Simulation summary

ferroelectric orthorhombic hafnia, missing O atom next to N on the O site, lowest formation energy configuration for each q; DD-r2SCAN (remark: not checked against measurements); donor level (+/0) above E$_v$: 4.43 eV; pressure dependence of the (+1/0) level above E$_V$, d(E$_T$ − E$_V$)/dP: -4 meV/GPa; d(E$_C$ − E$_T$)/dp, +1/0 level: 16 meV/GPa